r2SCAN run on NbIrCo2 intermetallic (space group P4/mmm), +0.8% equibiaxial strain in (110) finished: lowest optical phonon at the zone centre (negative if imaginary) = 146.5 cm⁻¹, electron-phonon coupling constant λ = 0.216, electrons' mean free path at 300 K = 12.45 nm
MACE-MPA-0 (machine-learned potential) run on Hf2TaAl (space group P4/mmm) finished: volume = 19.1 Å³ per atom
r2SCAN run on Al4InP3As2 (space group Imm2), -3.6% equibiaxial strain in (001) (remark: without LO-TO splitting) finished: highest zone-center phonon = 469 cm⁻¹
PBEsol run on silver thallium bismuth chloride (Ag2TlBiCl6) (space group R3) finished: mean electronic relative permittivity = 4.572, long-wavelength refractive index (mean over directions) = 2.138
optB88-vdW run on FePt2In intermetallic (space group P4/mmm) (remark: not the ground state) finished: magnetic moment = 0.82 μB per atom
optB86b-vdW run on cadmium zinc oxide (CdZn3O4) (space group P-4m2), +0.5% [001] uniaxial strain finished: volume = 13.1 Å³ per atom
PBEsol run on Fe3Ru3Ti2HfGe3 (space group Imm2) finished: bulk modulus = 234 GPa
r2SCAN run on potassium metatantalate (space group R-3) finished: density = 5.853 g/cm³, mean distance to the nearest neighbour = 2.075 Å, lattice constant a = 5.440 Å, lattice constant c = 17.81 Å, mean distance from Ta to its 6 nearest neighbours = 2.001 Å; vs experiment: KTaO3 (perovskite type, Pm-3m): density 7.013 g/cm³ (X-ray cell volume)